Calculations on F_C-B_C in 4H-carborundum in P6_3mc, #186 (4H polytype, charge +1, spin 1/2, on the quasi-cubic site of C and the quasi-cubic site of C, about C1 symmetry, nucleus: Si with 4 C at 1.87 to 1.90 Å, 3.12 Å from the atom with the most spin) with HSE06 (remark: this charge is never the stable one) yield a Voronoi spin population of the atom of 0.017 electrons, a l = 0 projected spin population in the atom's PAW sphere of 0.010 electrons, a p-orbital spin population in the atom's PAW sphere of 0.002 electrons and a d contribution to the site's PAW-sphere spin magnetisation of 0.001 electrons.
Calculations on the reaction RuH2(PF3)4* + H* → RuH(PF3)4* + H2* on Ru(0001) with rev-vdW-DF2 (remark: this method puts whole depositions too far uphill; an adsorbed state has a lower form, perhaps behind a barrier; a bond is so stretched that an adsorbate may be little more than its pieces) yield a ΔE of reaction with adsorbates at infinite separation of -1.26 eV.
With PBEsol + SOC + Landauer transport, we obtain for the (31-41) twin boundary in WC-type WC (remark: the same calculation in r2SCAN missed its lab check on pure metals' clean boundaries) an area-specific resistance of 7.77 fΩ m², an average electron reflection coefficient of 68.1 % and an areal Landauer conductance of 0.08768 ×10¹⁵ S/m².
Calculations on CH3CH2CH3/PtSi(011), Si-terminated, axes b < a < c with r2SCAN+rVV10//rev-vdW-DF2 (remark: the same calculation in rev-vdW-DF2 missed its lab check) yield a ΔE_ads (negative for stable adsorption) of -0.35 eV and a formation energy referenced to gas-phase CH4 and H2 of 1.16 eV.
With RPBE on r2SCAN+rVV10 geometries, we obtain for one V atom on free-standing graphene with a six-atom hole (one ring) whose 6 rim atoms are replaced by N (remark: the same calculation in r2SCAN+rVV10 missed its lab check) an E_ads at the most favorable site, referenced to the isolated atom, positive for binding of 5.40 eV and a ΔE_min (ref. adatom on pristine sheet) of -4.74 eV.
With r2SCAN+rVV10 + transition-state theory with a kT/h prefactor, we obtain for V_O near the a-Al2O3/a-InGaZn4O7 interface (2.6 Å into the amorphous InGaZn4O7 from interface 2, total charge 0, reaction: the O vacancy + H2 → 2 H on its cations) (remark: one path at one site in one model; not checked against measurements) a log10(k_reverse [s⁻¹]) at 125 °C, incl. ZPE of -1.5 and a log10(k_reverse [s⁻¹]) at 400 °C, incl. ZPE of 4.6.
Calculations on an isolated W adatom on W(110) with 0.25 ML of Cu substituted into the surface layer with PBEsol (remark: not checked against measurements; the added element's arrangement is assumed) yield a hopping diffusion barrier E_hop along the lowest-barrier direction of 1.237 eV and a surface exchange barrier of 1.044 eV.
With harmonic transition-state theory on r2SCAN+rVV10//rev-vdW-DF2, we obtain for the bond scission of adsorbed Ta(CH3)Cl4 that gives TaCl4* and CH3* on the Al-terminated (110) surface of Al3Ta (remark: the same calculation in rev-vdW-DF2 missed its lab check on barriers) a base-10 logarithm of the forward reaction rate constant in s⁻¹ at 200 °C of 5.0, a base-10 logarithm of the forward reaction rate constant in s⁻¹ at 300 °C of 6.2 and a base-10 logarithm of the forward reaction rate constant in s⁻¹ at 400 °C of 7.0.